DFT results

At the r2SCAN level, CuP15(01-1) surface (P-1) shows a γ_surf of 0.11 J/m2.
At the r2SCAN level, BaCu8FIn7O15(010) surface (Cm) shows a γ_surf of 1.15 J/m2.
According to r2SCAN, MgN4ScTa2(10-11) surface (P-3m1) has a γ_surf of 2.27 J/m2.
At the r2SCAN level, CaN8Na8W2Zn(010) surface (C2) (remark: may be polar) shows a γ_surf of 0.61 J/m2.
According to r2SCAN+U, the (120) surface of ZnNi9O10 (P-1) has a γ_surf of 1.10 J/m2.
According to r2SCAN+D4, Ga2GeS2(0001) surface (P-3m1) has a γ_surf of 0.12 J/m2.
At the r2SCAN level, B8IIr8(001) surface (C2/m) shows a γ_surf of 0.02 J/m2.
At the r2SCAN+rVV10 level, the (101) surface of CaAs2 (P21/m) shows a γ_surf of 0.68 J/m2.